- cubic Cr6IrSi [Pm-3]: DFT-LDA depth of absorption at 30.4 nm by TDDFT 32.1 nm, depth of absorption at 58.4 nm by TDDFT 7.8 nm, reflectance at 30.4 nm by TDDFT 0.27 %, reflectance at 58.4 nm by TDDFT 22.4 %
- tetragonal Mo5B4C [P-4m2]: DFT-LDA depth of absorption at 30.4 nm by TDDFT 8.5 nm, depth of absorption at 58.4 nm by TDDFT 6.0 nm, reflectance at 30.4 nm by TDDFT 2.3 %, reflectance at 58.4 nm by TDDFT 34.6 %
- orthorhombic AlHS2 [Pmn2_1]: DFT-LDA depth of absorption at 30.4 nm by TDDFT 369.8 nm, depth of absorption at 58.4 nm by TDDFT 24.3 nm, reflectance at 30.4 nm by TDDFT 0.18 %, reflectance at 58.4 nm by TDDFT 6.7 %, depth of absorption at 30.4 nm over that at 58.4 nm 15.2
- orthorhombic ReOsB4 [Pmma]: DFT-LDA depth of absorption at 30.4 nm by TDDFT 32.5 nm, depth of absorption at 58.4 nm by TDDFT 5.4 nm, reflectance at 30.4 nm by TDDFT 1.23 %, reflectance at 58.4 nm by TDDFT 40.9 %